First-principles data

We ran revPBE on wurtzite SiC (+3.38% shear deformation between [0001] and [1-100]) and found that its calculated bandgap energy is 2.27 eV. As measured, unstrained SiC (2H, P63mc) has a band gap of 3.3 eV (indirect).
When trigonal V2SeTe3 (P-3m1, no. 164) (in the W2SeTe3 lattice) is calculated with DFT (LDA), the mean density of states in a window of roughly ±0.4 eV centred on E_F is 0.774 states/eV per atom, the spin polarization near the Fermi level is -14.28 % and the largest atomic spin magnetic moment is 0.655 Bohr magnetons.
We ran vdW-DF on ZrSn4S10 (P-3m1) (+1.6% biaxial strain in the (0001) plane) and found that its strain-induced change in total energy is 4.790 meV atom⁻¹ and its average in-plane normal stress (+ tensile, − compressive) is 1.853 GPa.
When orthorhombic Pt4Ni2CuAgAl8 (Imm2, no. 44) (+2% (001) biaxial strain) is calculated with PET-OMat-S (machine-learned potential), the strain-induced change in total energy is 4.451 meV atom⁻¹ and the average in-plane normal stress (+ tensile, − compressive) is 2.596 GPa.
We ran vdW-DF-cx on tetragonal LaBiAl2O6 (P4/nbm, no. 125) and found that its CBM effective mass is 0.59 mₑ.
We ran DFT-PBEsol on W3Hf5Si6Ge2 (Pmm2) (-1.2% uniaxial strain along [010]) and found that its lattice parameter a is 3.231 angstrom, its cell length b is 8.007 angstrom, its c-axis length is 10.20 angstrom, its density is 11.06 g cm⁻³, its mean distance to the closest neighbouring atom is 2.626 angstrom and its shortest Ge–neighbor distance in the first coordination shell is 2.589 angstrom.
We ran DFT-PBEsol on trigonal ReRu4Ir3 (P3m1, no. 156) (-1% (11-20) biaxial strain) and found that its perpendicular strain ε_⊥ along the (11-20) normal is 0.696 %.
We ran revPBE on MoCo9 (P-6m2) and found that its mean density of states in a window of roughly ±0.2 eV centred on E_F is 0.919 states/eV per atom, its spin polarization near the Fermi level is -47.03 % and its largest atomic spin magnetic moment is 1.624 Bohr magnetons.